Calculated properties

Crystal	Space group	Method	Result
Hf2CAs	P63/mmc	GGA-PBEsol	volume 15.4 Å³/atom
LiHg2AlTe4	Pmn21	r²SCAN+rVV10	density 6.10 g/cm³; energy above competing phases 7 meV/atom; cohesive energy 2.58 eV/atom